## NiP₂O₆ (nickel metaphosphate) (space group #12)
LC-ωPBE results
maximum site-projected spin moment: 1.745 μ_B

## Ce1 Rb1 S2 (space group #166), uniaxially strained by +2.4% along [1-100]
B1WC results
maximum site-projected spin moment: 0.982 μ_B
strain energy Es: 3.197 meV/atom
stress along the uniaxial loading direction (positive for tension): 1.596 GPa